First-principles data

α-cristobalite SiO2(101) surface with 4.9 single silanol groups per nm², surface O atom (bonded to H and Si, and to Ta of the adsorbate; donating an H bond to O; 0.2 Å below the adsorbate-free surface's top heavy atom) beside intact adsorbed TaCl5, adsorbed at a surface density of 0.61 × 10¹⁴ per cm²
functional: r²SCAN on r²SCAN+rVV10 geometries
ground-state Bader charge of O: -1.49 e
Bader atomic charge q(O) in the core-hole final state, hole charge counted: -0.95 e

monoclinic hafnium dioxide (P2_1/c, #14), Cd at the Hf position, charge -2, atom: O with 2 Hf at 1.97 to 2.05 Å and 1 Cd at 2.19 Å, 2.2 Å from the defect
functional: DFT (r2SCAN)
ground-state Bader charge of O: -1.26 e
Δq_Bader(O) relative to the pristine bulk: 0.03 e

indium gallium zinc oxide (InGaZnO4) (P2/m, #10), F at the O position complexed with Li at the Zn position, row-type Ga/Zn order, net charge 0, at the O position 1.98 Å from 1 Zn and between 2.15 and 2.17 Å from 3 In
functional: DFT (r2SCAN)
⟨q_Bader⟩ over 2 O atoms at 3.7 Å from the defect centre: -1.29 e
QTAIM charge of a single Ga atom 3.8 Å away from the defect centre: 1.93 e
QTAIM charge of a single Ga atom 3.9 Å away from the defect centre: 1.93 e
QTAIM charge of a single Zn atom 3.9 Å away from the defect centre: 1.33 e

bare, unpassivated (0001) surface of the α polymorph of Al2O3, O atom (bonded to Mo, and to Al of the surface) of intact adsorbed MoOCl4, adsorbed at a surface density of 0.73 × 10¹⁴ per cm²
functional: r²SCAN on r²SCAN+rVV10 geometries
remark: partly dissociated, with a bond stretched by over 18%; a bond of the surface opens
ground-state Bader charge of O: -0.94 e

hydroxylated w-ZnO(0001) with a bridging OH coverage of 5.6 nm⁻², surface O atom (bonded to H and Zn, and to In of the adsorbate; donating an H bond to O; 0.6 Å above the adsorbate-free surface's top heavy atom; one of 2 alike) beside reacted InMe3 (split into C2H6In (on O) and CH3 (on Zn)), adsorbed at a surface density of 0.92 × 10¹⁴ per cm²
functional: r²SCAN on r²SCAN+rVV10 geometries
remark: the slab has an unscreened polarization field; other products may be lower
ground-state Bader charge of O: -1.32 e
Bader atomic charge q(O) in the core-hole final state, hole charge counted: -1.02 e

bare (-111) surface of monoclinic ZrO2, O atom (bonded to H and C, and to Zr of the surface; donating an H bond to O) of intact adsorbed EtOH, adsorbed at a surface density of 0.75 × 10¹⁴ per cm²
functional: r²SCAN on r²SCAN+rVV10 geometries
ground-state Bader charge of O: -1.28 e
Bader atomic charge q(O) in the core-hole final state, hole charge counted: -0.77 e
extra electrons in the adsorbate's Bader volumes with the core hole relative to the ground state (overestimate of charge transfer): 0.21